Compound & Space group & Theory & Remark & Electron effective mass m* [m₀] \\
\hline
Sc4InN5 & I4/m & PBEsol & - & 0.55 \\
Ca$_{2}$PdH$_{4}$ & I4/mmm & LMBJ & - & 0.31 \\
Al$_{5}$As$_{3}$Sb$_{2}$ & Imm2 & r2SCAN & - & 0.33 \\
ScAlO$_{3}$ & R-3 & LDA & - & 2.49 \\
Be$_{2}$Mg$_{2}$SeTe$_{3}$ & R3m & HSE06 & - & 0.36 \\
NaInTiF$_{6}$ & P312 & HSE06 & doubtful & 5.49 \\
MgHg$_{2}$Se$_{3}$ & Cmc2$_{1}$ & HSE06 & - & 0.10 \\
KMgRhH$_{6}$ & F-43m & r2SCAN+SOC & - & 0.54 \\
SrCaN$_{12}$ & F222 & SG4 & - & 0.81 \\
CsRbV2N4 & F-43m & LDA & - & 0.21 \\
K$_{2}$Tl$_{3}$InI$_{6}$ & C2 & HSE06 & doubtful & 0.47 \\
LaLu$_{4}$AgS$_{8}$ & R3m & MVS & - & 0.57 \\
RbKSe & P4$_{2}$/mmc & PBEsol & - & 0.31 \\
Cs$_{2}$CaICl$_{3}$ & Immm & LDA & - & 0.41 \\
KLi$_{2}$SeCl & I4mm & PBEsol & - & 0.40 \\
CsNa2P & R3m & r2SCAN & - & 0.15 \\